Q: What does DFT (r2SCAN) give for an O atom (bonded to 1 In, 1 Ga and 2 Zn; 3.26 Å from the defect) at an O vacancy holding one H (charge +1; as H on metal; the missing O was bonded to 1 In and 2 Zn; nearest metals Zn at 1.5 Å, Zn at 1.6 Å, In at 2.5 Å, Ga at 2.9 Å and Zn at 3.4 Å) in low-density a-InGaZnO4 (ρ = 5.53 g/cm³) (remark: not checked against measurements; a learned potential made the glass; without the cell's charged background, about 0.2 eV higher per unit of positive charge; with the core hole its sign may differ)?
A: The initial-state O 1s binding-energy shift (relative to its element's mean in the defect-free film) is 0.17 eV and the initial-state O 1s binding-energy shift (relative to the same atom without the defect) is -0.10 eV.